Computed values

ordered Na2S0.5Se0.5 in No. 123 / HSE06 / calculated smallest direct gap 3.228 eV
tungsten boride W2B in No. 140 / LDA / average DOS within approximately ±0.2 eV of the Fermi level 0.574 states/eV per atom
hafnium vanadium germanide HfVGe4 in No. 12 / PBEsol (remark: without LO-TO splitting) / highest-frequency Γ mode without LO–TO splitting 237 cm-1
In2Ga2Se3Te in Cm / TASK / hole eff. mass (directional harmonic avg.) 0.345 m_e
Nb-Cu compound Nb7Cu in No. 123 / r²SCAN / density 8.542 g cm⁻³ / mean nearest-neighbour distance 2.822 angstrom / lattice parameter a 6.430 angstrom / c-axis length 3.356 angstrom / Cu-site bond length averaged over the 14 nearest neighbours 3.008 angstrom
ScAg2Ga2 in I4/mmm, on the lattice of YAg2Ga2 / PBEsol (remark: without LO-TO splitting) / highest-frequency Γ mode without LO–TO splitting 266 cm-1
SrGeF6 in Fm-3m, -2.4% biaxial strain in the (111) plane / r2SCAN+SOC / calculated smallest direct gap 7.311 eV
ScPtRhIn in F-43m / HSE12 / atomic volume 16.8 Å³ per atom
Mg3Y2Sc in P4/mmm / HSE06 / atomic volume 26.3 Å³ per atom
SeSnTe in No. 156 / HSE06 / average DOS within approximately ±0.2 eV of the Fermi level 0.462 states/eV per atom / average band velocity magnitude at EF 6.840 10⁵ m/s
Ca2Ge in Fm-3m, -1.5% biaxial strain in the (001) plane / PBEsol on HSE06 bands+SOC / directionally averaged electron mobility at 300 K 143.1 cm²/(V s) / average electron mobility in the strained plane at 300 K 150.7 cm²/(V s) / electron mobility μ⊥ (perpendicular to the strained plane, T = 300 K) 127.7 cm²/(V s)
Mn-Pd-In compound MnPd2In in No. 225, P = 10 GPa / rVV10+SOC / magnetization M 1.00 μ_B/atom